formula; symmetry; case; functional; E_surf [J m-2]
rhombohedral mercury thioindate; #160; (011̄5) facet; r2SCAN+rVV10; 0.48
Mg2Sb4SiI8; P3m1; (11-20) surface; r2SCAN+rVV10; 0.38
tetragonal tungsten monophosphide; #109; (110) facet; DFT-r2SCAN; 1.83
triclinic Ba15 Gd1 Mn1 O40 Sc15; #1; (111) facet; DFT-r2SCAN; 1.05